Simulation summary

HSE06 on r2SCAN geometries gives a Zn atom (bonded to 4 O; 2.44 Å from the defect) at interstitial H (charge -1; as a hydroxyl; nearest metals Zn at 2.3 Å, In at 2.4 Å, Zn at 2.4 Å, Zn at 2.5 Å and Zn at 2.8 Å) in amorphous-phase InGaZnO4 (remark: such values missed their lab check; a learned potential made the glass; it may ionize in a larger cell; metals trap two of the electrons, and in HSE06 such forms are almost never as stable as charge +1; includes a lasting rearrangement of the glass) a quadrupole coupling C_Q of ⁶⁷Zn of 23.9 MHz.